Simulation summary

[MACE-MPA-0 (machine-learned potential)] NiPd₂IrGe₂ (P4̄m2), uniaxial strain ∥ [100]: +2.4%, transverse dimensions constant: energy relative to the unstrained cell = 5.003 meV/atom, uniaxial stress, positive in tension = 4.367 GPa
[DFT (PBE)] LiCdPO4 (I-4): static permittivity = 6.4
[DFT (PBEsol)] PtZrS₄, 2D sheet (remark: without LO-TO splitting): top optical phonon = 335 cm⁻¹
[DFT (PBE)] FeCo₃ (Pm3̄m): elastic constant C12 = 170.4 GPa, elastic constant C44 = 127.8 GPa, largest spin moment on one atom = 2.605 μB, Poisson's ratio (Hill average) = 0.315, longitudinal speed of sound in a polycrystal = 6.012 km/s, transverse speed of sound in a polycrystal = 3.125 km/s
[DFT (PBE)] L21 ZnNi₂Ge, 6 GPa: density of states within about 0.2 eV of the Fermi level = 0.481 states/eV per atom, mean Fermi velocity = 6.316 10⁵ m/s
[DFT (PBEsol)] L12 Fe₃Pt: density of states within about 0.2 eV of the Fermi level = 1.157 states/eV per atom, mean Fermi velocity = 3.181 10⁵ m/s, spin polarisation near the Fermi level = -37.01 %, shear modulus (Hill average) = 59.51 GPa, Young's modulus (Hill average) = 161.8 GPa, elastic constant C11 = 225.2 GPa
[DFT (PBEsol)] Fe₂Mn (C2/m) (remark: doubtful): lattice constant a = 4.270 Å, lattice constant b = 2.430 Å, lattice constant c = 6.002 Å, density = 8.889 g/cm³, mean distance to the nearest neighbour = 2.417 Å, β of the conventional cell = 91.21 °
[PET-MAD-S 1.6 (machine-learned potential)] Pd₃CoSi₄ (Pm), -2.4% biaxial strain parallel to (001): volume = 13.5 Å³ per atom